First-principles data

orthorhombic SrZn(CN₂)₂ [Ccce] by r²SCANh => formation energy from the elements -0.53 eV atom⁻¹
orthorhombic Zn₂Pt₂SnO₈ [Pnnm] by HSEsol => calculated VBM–CBM gap 2.79 eV
Sr6Mg23Cd [Fm-3m], (100) surface, another cut by DFT-r2SCAN => surface energy 0.72 J m⁻²
hexagonal Li₂O₂ by DFT-r2SCAN => density ρ 2.39 g/cm³, decomposition energy ΔEd (compound minus competing phases) -34 meV atom⁻¹, cohesive energy 3.74 eV atom⁻¹; vs observed: density 2.31 g/cm³ (hexagonal, 298 K)